Compound & Symmetry & Case & Theory & Remark & DOS near E$_{F}$ (about ±0.2 eV) [states/eV per atom] \\
\hline
trigonal Bi$_{2}$Sn$_{2}$Cu$_{3}$Au & P3m1, trigonal & (11$\bar{2}$0) slab, d$_{slab}$ = 8.6 Å & EV93 & - & 0.443 \\
tetragonal NbYSi & I4/mmm, tetragonal & (100) slab, d$_{slab}$ = 3.9 Å & HISS & - & 1.105 \\
BaPt4Si4 & I4/m & (100) surface, 4.2 Å film & PBEsol & doubtful & 0.468 \\
monoclinic Bi$_{2}$In$_{2}$Au$_{3}$ & C2/m, monoclinic & (110) slab, d$_{slab}$ = 12.2 Å & r²SCAN & - & 0.387 \\